First-principles data

At the r2SCAN level, Mn6LaGe6 (Immm) shows a ΔEf of -0.24 eV per atom.